Computed values

At the hybrid DFT (HSE06) level, Sr2Na2O3 [R-3m] shows a calculated minimum vertical gap between the valence and conduction bands of 4.60 eV.

At the hybrid DFT (HSE06) level, Cs2TlIrBr6 [P-3m1] shows a calculated minimum vertical gap between the valence and conduction bands of 2.95 eV and a calculated band gap in the presence of spin-orbit coupling of 2.74 eV.